DFT results

| compound | symmetry | system | theory | remark | result |
|---|---|---|---|---|---|
| Ca4Mn2O7 | #64 | - | PBE+U | - | total magnetic moment per atom 0.00 μ_B/atom |
| Pb3S2Se | #63 | - | DFT-PBE | - | CBM effective mass 0.15 m_0 |
| CoPd | #156 | spin-unpolarized | DFT-r2SCAN | doubtful: it includes the strain energy of another functional's geometry | relative energy (reference: run with ferromagnetic initial moments) 737.3 meV per Co atom |
| Ruddlesden-Popper strontium orthotitanate | - | under biaxial strain of -1% in the (110) plane | DFT-PBE | - | perpendicular strain ε⊥ along the (110) normal 0.666 % |